crystal	symmetry	functional	result
FeClF	P4_2/mmc, No. 131	r2SCAN+U	electric field gradient Vzz at F 10.5 ×10²¹ V/m²; asymmetry parameter of the electric field gradient at F 0.01
TaAlB4	P6/mmm	r²SCAN	electric field gradient Vzz at Ta 11.4 ×10²¹ V/m²; asymmetry parameter of the electric field gradient at Ta 0.00; Ta quadrupolar coupling constant CQ (absolute value) 874 MHz; highest-frequency Ta NQR line 187 MHz; electric field gradient Vzz at Al 0.92 ×10²¹ V/m²; asymmetry parameter of the electric field gradient at Al 0.00
intermetallic Ba3Ag4Al2	C2/m, No. 12	r²SCAN	electric field gradient Vzz at Al 1.45 ×10²¹ V/m²; asymmetry parameter of the electric field gradient at Al 0.05; Al quadrupolar coupling constant CQ (absolute value) 5.14 MHz; highest-frequency Al NQR line 1.54 MHz
Y3PdCu2Al3	P-62m	r²SCAN	electric field gradient Vzz at Y 0.34 ×10²¹ V/m²; asymmetry parameter of the electric field gradient at Y 0.45; electric field gradient Vzz at Pd -4.11 ×10²¹ V/m²; asymmetry parameter of the electric field gradient at Pd 0.00; Pd quadrupolar coupling constant CQ (absolute value) 65.6 MHz; highest-frequency Pd NQR line 19.7 MHz